Computed values

With HSE, we obtain for the V_O decorated with 2 F near the interface between SiO$_{2}$ and the (11-20) face of 4H-SiC (0.6 Å deep in a-SiO$_{2}$, measured from interface 1) (remark: one site in one model; includes a wider rearrangement of the stack; its rebonding leaves an atom further out short of a bond; not checked against measurements) an energy required to remove 2 F as free atoms, with the charge staying at +1 of 8.06 eV.
Calculations on missing O atom with 2 F atoms added, near the boundary of amorphous ZrO$_{2}$ on amorphous SiO$_{2}$ (1.2 Å deep in a-ZrO$_{2}$, measured from interface 1) with HISS (remark: one site in one model; not checked against measurements) yield an energy required to remove 2 F as free atoms, with the charge staying at 0 of 12.11 eV and a passivation energy gain relative to 2 free F atoms (positive = bound), for the Fermi level at E$_{C}$ in a-ZrO$_{2}$ of 12.11 eV.
With r²SCAN, we obtain for a regular As-As bond with added 2 F near the interface of Al2O3 on As-terminated GaAs(001) (1.0 Å into the GaAs from interface 1, the upper As-terminated (001) face of GaAs against Al2O3) (remark: one site in one model; the passivant doesn't stay bonded at the defect; the defect moves or rebonds away from this site; not checked against measurements) an energy required to remove 2 F as free atoms, with the charge staying at -1 of 9.94 eV, a binding energy relative to 2 free F atoms (positive if bound), Fermi level at the VBM of GaAs of 10.78 eV, a binding energy relative to 2 free F atoms (positive if bound), Fermi level at mid-gap of GaAs of 11.64 eV and a dissociation energy into 2 free F atoms, Fermi level at the CBM of GaAs of 12.49 eV.
With HISS, we obtain for missing O atom with 2 F atoms added, near the boundary of amorphous SiO$_{2}$ on amorphous InGaZnO$_{4}$ (6.3 Å deep in a-InGaZnO$_{4}$, measured from interface 2) (remark: one site in one model; an unsure charge correction; a lower structure may be missing; its depth differs with its charge; not checked against measurements) a −ΔE for the capture of 2 free F atoms, E$_{F}$ at the VBM of a-InGaZnO$_{4}$ of 2.54 eV, a total detachment energy of 2 F to free atoms, Fermi level at midgap of amorphous InGaZnO$_{4}$ of 6.09 eV and a passivation energy gain relative to 2 free F atoms (positive = bound), for the Fermi level at E$_{C}$ in a-InGaZnO$_{4}$ of 9.64 eV.
With r²SCAN, we obtain for missing O atom with 2 F atoms added, near the boundary of amorphous HfO$_{2}$ on amorphous InGaZnO$_{4}$ (2.0 Å deep in a-InGaZnO$_{4}$, measured from interface 2) (remark: one site in one model; a nearby site is lower; a lower state of another sort isn't counted; a lower structure may be missing; not checked against measurements) a passivation energy gain relative to 2 free F atoms (positive = bound), for the Fermi level at E$_{C}$ in a-InGaZnO$_{4}$ of 8.26 eV.